DFT results

Zn₄SrSe₅ [P2₁3, cubic] / r2SCAN / net moment: 0.0 μB/atom
VAl₂O₄ [Imma, orthorhombic], (001) surface / r2SCAN (remark: may be polar) / surface energy: 1.8 J/m2
LaY2Ag3F12 [P3] / r2SCAN / net moment: 0.0 μB/atom
InSr₂O₃Cl [P4̄2₁m, tetragonal] / r2SCAN+rVV10 / energy of formation: -2.6 eV/atom
LuY2CuO6 [P2/c] / r2SCAN / energy of formation: -3.1 eV/atom
PKU-5 (Al4B6O15) / r2SCAN+rVV10 / net moment: 0.0 μB/atom
LiHTeO4 [Pc] / r2SCAN+D4 / shear modulus: 22 GPa / Young's modulus: 57 GPa
BaLaZr2AsO5 [P4/nmm] / r2SCAN / energy of formation: -3.2 eV/atom
Th₇PbCs₁₆Se₂₄ [Cm, monoclinic] / HSE06 / energy of formation: -1.6 eV/atom
AlGaGe₂Se₂ [R3m, rhombohedral], (112̄0) surface / r2SCAN+rVV10 / surface energy: 0.9 J/m2
yttrium oxysulphate (Y₂O₂(SO₄)) [C2/c, monoclinic] / r2SCAN / volume: 12 Å³/atom
VPaO₅ [Pbcm, orthorhombic] / PBEsol / net moment: 0.0 μB/atom